Calculations on conduction electrons in antiperovskite SnBa<sub>3</sub>O with r2SCAN + SOC (remark: The undoped crystal's own electrons and holes change the coefficient by 10 μV/K or more up to 10¹⁹ per cm³ at 300 K, up to 10²⁰ at 600 K and up to 10²⁰ at 900 K, and the second set's often at heavier doping and lower temperature too. Those values, of which some even have their sign reversed, hang on the overlap, and on giving electrons and holes the same relaxation time. r2SCAN can close a real gap. HSE06 gives these bands a gap of 0.04 eV) yield a maximum power factor divided by relaxation time at 300 K with a Seebeck coefficient magnitude of at least 100 μV/K of 4.6 ×10¹⁰ W/(m K² s) and a maximum power factor divided by relaxation time at 600 K with a Seebeck coefficient magnitude of at least 100 μV/K of 15 ×10¹⁰ W/(m K² s).
Calculations on conduction electrons in ordered In<sub>1.5</sub>Al<sub>0.5</sub>O<sub>3</sub> (R-3) with r2SCAN + SOC yield a maximum power factor divided by relaxation time at 300 K of 2.0 ×10¹⁰ W/(m K² s), a maximum power factor divided by relaxation time at 600 K of 5.6 ×10¹⁰ W/(m K² s) and a maximum power factor divided by relaxation time at 900 K of 10 ×10¹⁰ W/(m K² s).
With HSE06 + SOC, we obtain for electrons in Cu2ZrTe2Se (C2/m) a maximum power factor divided by relaxation time at 300 K of 6.4 ×10¹⁰ W/(m K² s), a maximum power factor divided by relaxation time at 600 K of 15 ×10¹⁰ W/(m K² s) and a maximum power factor divided by relaxation time at 900 K of 21 ×10¹⁰ W/(m K² s).
Calculations on positive charge carriers (holes) in C<sub>16</sub>H<sub>16</sub>I<sub>2</sub>O<sub>14</sub>Zn<sub>2</sub> (C2) with HSE06 + SOC (remark: The holes are so heavy that they may hop rather than move in bands, which the calculation assumes) yield a maximum power factor divided by relaxation time at 300 K of 4.1 ×10¹⁰ W/(m K² s), a maximum power factor divided by relaxation time at 600 K of 3.8 ×10¹⁰ W/(m K² s) and a maximum power factor divided by relaxation time at 900 K of 3.3 ×10¹⁰ W/(m K² s).